titanium nickel tin (F-43m, no. 216), on the lattice of HfNiSn by PBEsol -> maximum local spin moment 0.000 μB
Hf2Ba2P3Cl3 (P-6m2, no. 187), -1.5% biaxial strain in the (0001) plane by PET-OMAD-S (machine-learned potential) -> mean atomic volume 23.2 Å3/atom
AlCuPt2 (P4/mmm, no. 123), +3.6% uniaxial strain along [001] by MACE-MPA-0 (machine-learned potential) -> lowest Γ-point phonon frequency excluding acoustic modes (imaginary reported as negative) 91.19 cm⁻¹
CsP4F13 (I-4, no. 82) by HSE06@PBE -> calculated direct band gap 6.367 eV
SrPbNd4O8 (Amm2) by HSE06 (remark: doubtful) -> calculated energy band gap 3.96 eV
AlGa5N6 (P3m1, no. 156), +0.5% uniaxial strain along [11-20] by PBEsol -> hole eff. mass (directional harmonic avg.) 0.531 m_e, E(ε) − E(0) 0.254 meV/atom, axial stress under uniaxial loading (tensile positive) 1.494 GPa
ZrSSe (P3m1, no. 156) by rev-vdW-DF2 -> elastic modulus C33 42.24 GPa, elastic modulus C44 12.08 GPa
PdPt3GeSi3 (Pm, no. 6), on the lattice of Pt3NiGeSi3 by PBE -> density of states within about 0.2 eV of the Fermi energy 0.251 states/eV per atom
NbTiC2 (P4/mmm, no. 123) by PBEsol -> mean atomic volume 10.5 Å3/atom
hafnium oxide (P42/nmc, no. 137) by PBEsol -> calculated direct band gap 4.534 eV; vs experiment: HfO2 (phase not stated): smallest direct gap = 5.9 eV
Ti2ScKO6 (Pmm2, no. 25), at 5 GPa by LAK -> calculated energy band gap 3.64 eV
InCrO3 (Pna21), +2.4% biaxial strain in the (100) plane, other dimensions held by PBE -> average nearest-neighbor distance 2.054 angstrom, d_min(In–first shell) 2.175 angstrom, d_max from In to its first coordination shell 2.447 angstrom